Computed values

free-standing HfO2(111) (rhombohedral R3 parent phase, thickness of 5 cation layers), indexed on a 5.1 × 5.1 × 5.1 Å cell, at +1.5% biaxial strain, bare, faces named by its polarization as cut; r2SCAN+rVV10 (remark: not checked against measurements; the film left that phase as it relaxed, and what it became depends on the search; the k-mesh can miss a band edge); ionisation energy E_I on the P+ side 5.04 eV; ionization potential of the negatively polarized surface 7.14 eV; electron affinity χ of the positively poled surface 2.20 eV; depth of the conduction band minimum below the vacuum level of the negative polar face 4.30 eV; calculated energy band gap (counting any surface states) 2.8 eV
a free-standing (001) film of 6 cation layers cut from polar orthorhombic (Pca21) ZrO2, polar axis c, 1×2 cell, with 1 × (O²⁻ added on the positive face and O²⁻ taken off on the negative face) per 53 Å² cell; one-shot HSE06 on r2SCAN+rVV10 orbitals and geometries (remark: this method missed its lab check; the k-mesh can miss a band edge); IP (bulk VBM, P⁺ surface) 8.14 eV; depth of the bulk valence band maximum below the vacuum level of the negative polar face 8.74 eV
free-standing (01-11) film of 6 cation layers cut from hexagonal (P-3m1) La2O3, indexed on a 3.9 × 3.9 × 6.1 Å cell, 2×1 cell, with 1 NH3 taken up on each face per 55 Å² cell; r2SCAN+rVV10 (remark: not checked against measurements; sensitive to the arrangement of H; the k-mesh can miss a band edge); VBM depth below the mean vacuum level of the two faces 4.80 eV; depth of the conduction band minimum below the vacuum level, averaged over both faces 1.16 eV; calculated energy band gap (counting any surface states) 3.6 eV
Pca2_1 Hf0.5Zr0.5O2 (001) slab in vacuum (2 cation layers), polar axis c, Hf and Zr in alternate planes, with 1 × (F⁻ added on the positive face and O replaced by F on the negative face) per 26 Å² cell; one-shot HSE06 on r2SCAN+rVV10 orbitals and geometries (remark: this method missed its lab check; it may have no barrier to the lower form; only metastable; the k-mesh can miss a band edge); IP (bulk VBM, P⁺ surface) 8.53 eV; depth of the bulk valence band maximum below the vacuum level of the negative polar face 8.50 eV
isolated TiO2(101) slab of 6 cation layers cleaved from bulk anatase (I41/amd), 2×1 cell, bare; r2SCAN+rVV10 (remark: not checked against measurements; the k-mesh can miss a band edge); VBM depth below the mean vacuum level of the two faces 7.70 eV; depth of the conduction band minimum below the vacuum level, averaged over both faces 5.09 eV; calculated energy band gap (counting any surface states) 2.6 eV
t-ZrO2 (101) slab in vacuum (P42/nmc, 6 cation layers), indexed on a 3.6 × 3.6 × 5.2 Å cell, bare, doped with 1 Al for Zr and 1 interstitial H per 45 Å² cell, dopants in the middle layers; one-shot HSE06 on r2SCAN+rVV10 orbitals and geometries (remark: not checked against measurements; the doped film is only metastable; the k-mesh can miss a band edge); ionization potential (IP) at the face with the higher vacuum level 7.89 eV; ionisation energy on the lower-vacuum-level side 7.77 eV; electron affinity referenced to the higher of the slab's two vacuum levels 2.42 eV; electron affinity χ at the face with the lower vacuum level 2.30 eV; calculated energy band gap (counting any surface states) 5.5 eV
substrate-free HfO2 film 6 cation layers thick, cut parallel to the (001) plane of the monoclinic P21/c crystal, 2×1 cell, bare, doped with 2 Gd for Hf and 1 O vacancy per 53 Å² cell, dopants in the outermost cation layer; one-shot HSE06 on r2SCAN+rVV10 orbitals and geometries (remark: not checked against measurements; includes a lasting rearrangement of the host; the k-mesh can miss a band edge; 4f levels left out); ionization potential (IP) at the face nearest the dopants 6.95 eV; ionisation energy of the far face 8.16 eV; depth of the conduction band minimum below the vacuum level of the face near the dopants 1.90 eV; surface electron affinity on the side of the slab furthest from the dopant atoms 3.10 eV; calculated energy band gap (counting any surface states) 5.1 eV
unsupported (100) thin film of fluorite-structured CeO2 (Fm-3m) with 6 cation layers, with 1 H2O taken up on each face per 29 Å² cell; r2SCAN+rVV10 (remark: not checked against measurements; sensitive to the arrangement of H; the k-mesh can miss a band edge); VBM depth below the mean vacuum level of the two faces 6.61 eV; depth of the conduction band minimum below the vacuum level, averaged over both faces 4.48 eV; calculated energy band gap (counting any surface states) 2.1 eV
(0001) slab in vacuum with 3 cation layers cleaved from bulk wurtzite AlN (space group P6_3mc), 2×2 cell, with 3 × (OH⁻ added on the positive face and H⁺ added on the negative face) per 33 Å² cell; HSE06 on r2SCAN+rVV10 geometries (remark: not checked against measurements; sensitive to the arrangement of H; the k-mesh can miss a band edge); ionisation energy E_I on the P+ side 5.64 eV; ionization potential of the negatively polarized surface 4.80 eV; electron affinity χ of the positively poled surface 1.72 eV; depth of the conduction band minimum below the vacuum level of the negative polar face 0.87 eV; calculated energy band gap (counting any surface states) 3.9 eV
unsupported ultrathin film of alpha-phase Ga2O3 (corundum, R-3c) consisting of 7 cation layers parallel to (11-20), indexed on a 5.0 × 5.0 × 13.4 Å cell, bare; r2SCAN+rVV10 (remark: not checked against measurements; the k-mesh can miss a band edge); VBM depth below the mean vacuum level of the two faces 7.43 eV; depth of the conduction band minimum below the vacuum level, averaged over both faces 4.97 eV; calculated energy band gap (counting any surface states) 2.5 eV
substrate-free HfO2 film 6 cation layers thick, cut parallel to the (-111) plane of the monoclinic P21/c crystal, bare, doped with 1 Mg for Hf and 1 O vacancy per 44 Å² cell, dopants in the second cation layer; r2SCAN+rVV10 (remark: not checked against measurements; the k-mesh can miss a band edge); ionization potential (IP) at the face nearest the dopants 7.02 eV; ionisation energy of the far face 6.85 eV; depth of the conduction band minimum below the vacuum level of the face near the dopants 3.28 eV; surface electron affinity on the side of the slab furthest from the dopant atoms 3.11 eV; calculated energy band gap (counting any surface states) 3.7 eV
a free-standing (110) film of 3 cation layers cut from zinc blende (F-43m) ZnO, indexed on a 4.5 × 4.5 × 4.5 Å cell, bare; r2SCAN+rVV10 (remark: not checked against measurements; the k-mesh can miss a band edge); VBM depth below the mean vacuum level of the two faces 5.94 eV; depth of the conduction band minimum below the vacuum level, averaged over both faces 4.16 eV; calculated energy band gap (counting any surface states) 1.8 eV
a free-standing (-111) film of 6 cation layers cut from monoclinic (P21/c) Hf0.5Zr0.5O2, Hf and Zr in alternate planes, bare, doped with 2 Y for Hf and 1 O vacancy per 44 Å² cell, dopants in the second cation layer; one-shot HSE06 on r2SCAN+rVV10 orbitals and geometries (remark: not checked against measurements; includes a move of the O vacancy to the surface; the k-mesh can miss a band edge); ionization potential (IP) at the face nearest the dopants 6.79 eV; ionisation energy of the far face 7.57 eV; depth of the conduction band minimum below the vacuum level of the face near the dopants 1.69 eV; surface electron affinity on the side of the slab furthest from the dopant atoms 2.47 eV; calculated energy band gap (counting any surface states) 5.1 eV